First-principles data

TaW4Ir5 [P4/mmm] / PET-OMat-S (machine-learned potential) / formation energy: -0.34 eV/atom
CrMnCoSi [F-43m] / MACE-MPA-0 (machine-learned potential) (remark: without LO-TO splitting) / highest zone-center phonon frequency: 327 cm-1
TaV2WTe8 [Imm2] / PET-OMat-S (machine-learned potential) (remark: doubtful: it includes the strain energy of another functional's geometry) / formation energy: -0.26 eV/atom
Ti5In2Bi [I4/mmm], Ag substituting for In, 1 in 8 / r2SCAN+SOC (remark: doubtful: it includes the strain energy of another functional's geometry) / substitution energy: 0.75 eV
MgCdSSe [Pm], S-site As (AsS) (next to 3 Cd and 1 Mg), 1 in every 8 substituted / hybrid DFT (HSE06) / calculated widest gap near the Fermi level: 2.185 eV / calculated gap between filled and empty levels: 0.000 eV
VRh2Pt [Ama2] / DFT-PBEsol (remark: without LO-TO splitting) / highest zone-center phonon frequency: 254 cm-1
Y4ZnGa3 [Imm2], (1 0 0) face, 7.9 Å thick layer / DFT (r2SCAN) / density of states within about 0.2 eV of the Fermi level: 0.698 states/eV per atom
KTaS5 [P21/c], neutral K vacancy (9-fold site), 56-atom cell, from the pure elements / DFT (r2SCAN) / formation energy: 3.82 eV
TaMoSi2C4 [P3m1] / hybrid DFT (HSE06) / density of states within about 0.4 eV of the Fermi level: 0.297 states/eV per atom
NiAu5Cu6 [Cmmm], neutral Au vacancy (site 3 of 3), 36-atom cell, from the pure elements / DFT-PBEsol / formation energy: 1.19 eV
MgY2GeO6 [R-3], neutral Ge-site vacancy (VGe), 40 atoms/cell / DFT (r2SCAN) / calculated widest gap near the Fermi level: 4.752 eV / calculated gap between filled and empty levels: 0.000 eV
Ag3Cu [P4/nmm], (1 0 0) face, 8.5 Å thick layer / r2SCAN+SOC / work function: 4.23 eV
V3MnGa2C2 [P3m1], Mn-site Ni (Ni_Mn), 1 in every 4 substituted / r2SCAN+rVV10 / density of states within about 0.4 eV of the Fermi level: 0.427 states/eV per atom / spin polarisation near the Fermi level: -11.98 % / net spin moment of the cell: 7.742 μB / largest spin moment on one atom: 2.618 μB
Ti10FeSb5 [C2], neutral Ti-site vacancy (VTi) (15-fold site), 32 atoms per supercell, pure elements as reference / DFT (r2SCAN) (remark: doubtful) / formation energy: 1.82 eV
CsK3Au2Sb2 [Pm] / hybrid DFT (HSE06) / calculated widest gap near the Fermi level: 1.353 eV / calculated gap between filled and empty levels: 1.353 eV
La4AlGa3O12 [P-1] / DFT-PBEsol / bulk modulus: 175 GPa
Cs3AuGe4 [Pmmn], (1 0 0) face, 10.7 Å thick layer / vdW-DF3-opt1 / ionization energy: 2.67 eV
Ta2W3C5 [P-6m2] / PET-MAD-S 1.6 (machine-learned potential) / shear modulus (Hill average): 199.7 GPa / Young's modulus (Hill average): 487.5 GPa / elastic constant C11: 571.5 GPa / elastic constant C12: 144.3 GPa / elastic constant C13: 146.4 GPa / elastic constant C33: 599.0 GPa
Ti3Mn5 [Im-3m] / MACE-MPA-0 (machine-learned potential) / bulk modulus: 167 GPa
Zr7ScPb8 [Cm] / DFT (r2SCAN) / calculated band gap: 0.00 eV
cadmium cyanamide (CdCN2) [I-42d] / DFT-PBEsol / formation energy: 0.08 eV/atom
SnPtGe [F-43m], neutral Sn vacancy, 24-atom cell, from the pure elements / AM05 (remark: doubtful: it includes the strain energy of another functional's geometry) / formation energy: 1.46 eV
CrRh2Te4 [C2/m] / DFT (r2SCAN) (remark: doubtful) / volume: 23.4 Å³/atom
Ni2AgSn4 [C2/m] / DFT-PBEsol / volume: 19.5 Å³/atom
Sb6STe8, neutral Te-site vacancy (VTe) (site 2 of 3) in a sheet, 30 atoms/cell / hybrid DFT (HSE06) / calculated widest gap near the Fermi level: 1.108 eV / calculated gap between filled and empty levels: 1.108 eV
Mg3Cd2HgTe6 [P3m1], neutral Cd-on-Hg antisite (CdHg), 48 atoms/cell / hybrid DFT (HSE06) / calculated widest gap near the Fermi level: 1.521 eV / calculated gap between filled and empty levels: 1.521 eV
delta-hafnium mononitride, Hf-site Re (ReHf), 1 in every 16 substituted / DFT (r2SCAN) / density of states within about 0.4 eV of the Fermi level: 0.301 states/eV per atom
B3 beryllium selenide / B3LYP / calculated widest gap near the Fermi level: 4.139 eV / calculated gap between filled and empty levels: 4.139 eV; vs experimental value: band gap = 4.2 eV
HfTiNbSn [P4mm], (1 1 0) face, 12.3 Å thick layer / DFT-PBEsol / work function: 4.47 eV
CaMg2Zn9 [C2/m], Zn-site Al (AlZn) (site 2 of 3), 1 in every 27 substituted / PET-OMAD-S (machine-learned potential) / substitution energy: 0.23 eV
Ca3Mg4La [P4/mmm], (1 1 0) face, 8.3 Å thick layer / r2SCAN+SOC (remark: doubtful: it includes the strain energy of another functional's geometry) / surface energy: 0.68 J/m2
TiMo2Al8 [Cm], neutral Al-site vacancy (VAl) (site 8 of 8), 33 atoms/cell / DFT-PBEsol / density of states within about 0.4 eV of the Fermi level: 0.443 states/eV per atom